First-principles data

compound	case	method	remark	minimum energy thermochemically required for the reaction at 0 K [eV]
gas-phase ion-pair formation e⁻ + Zr(SiMe3)(OMe)3 → Zr(OMe)3⁺ + SiMe3⁻ + e⁻	-	PBE0-D3(BJ)//ωB97X-D3(BJ)	not checked against measurements	7.61
the gas-phase dissociative ionization e⁻ + SnCl4(PH3) → SnCl4 + PH3⁺ + 2 e⁻	-	CCSD(T)//ωB97X-D3(BJ)	not checked against measurements	9.85
the gas-phase dissociative ionization e⁻ + MoCp(NH2)2 → MoCp(NH2)⁺ + NH2 + 2 e⁻	-	CCSD(T)//ωB97X-D3(BJ)	not checked against measurements; a ground state's spin is unsure	9.19
the gas-phase dissociative electron attachment e⁻ + MnCp(CO)2(N2) → MnCp(CO)2⁻ + N2	-	B2GP-PLYP-D3(BJ)//ωB97X-D3(BJ)	not checked against measurements; the double hybrid and the other functionals disagree; spin-contaminated	0.90
the gas-phase dissociative electron attachment e⁻ + Co(acac)(C2H4) → Co(C2H4)⁻ + acac	acac: acetylacetonato	PBE0-D3(BJ)//ωB97X-D3(BJ)	not checked against measurements; a ground state's spin is unsure	4.22
gas-phase dissociative electron attachment e⁻ + CoFCl(tmeda) → CoF(tmeda)⁻ (as loosely held pieces) + Cl	tmeda: tetramethylethylenediamine	PBE0-D3(BJ)//ωB97X-D3(BJ)	not checked against measurements	4.77
gas-phase dissociative ionization e⁻ + SeMe(NEt2) → SeMe⁺ + NEt2 + 2 e⁻	-	CCSD(T)//ωB97X-D3(BJ)	not checked against measurements	10.92
gas-phase dissociative electron attachment e⁻ + MgCp(SiMe3) → Mg(SiMe3) + Cp⁻	-	r2SCAN-D4//ωB97X-D3(BJ)	not checked against measurements	1.79